Calculated properties

CdPb3Te4 [C2/m, monoclinic] | DFT-PBE (remark: doubtful: the gap is so narrow that the bands may be inverted) | electron effective mass 0.15 m₀
In5AlP2As3Sb [Cm, monoclinic] | DFT (r2SCAN) (remark: doubtful: the gap is so narrow that the bands may be inverted) | electron effective mass 0.04 m₀
InB2N3 [Cmc21, orthorhombic] | DFT-PBEsol | electron effective mass 0.74 m₀
SnMg4SiO8 [F-43m, cubic] | vdW-DF-cx | electron effective mass 0.31 m₀
ZrHfS2Se2 [Cm, monoclinic], 2D sheet, 2 layers | PBE+D3(BJ) (remark: doubtful) | electron effective mass 0.37 m₀
Y2TaNbO8 [P1] | DFT-PBE | electron effective mass 1.84 m₀
Zr3HfCa4S12 [Pm, monoclinic] | DFT-PBEsol | electron effective mass 0.51 m₀
cadmium metastannate [C2/m, monoclinic] | DFT (LDA) | electron effective mass 0.18 m₀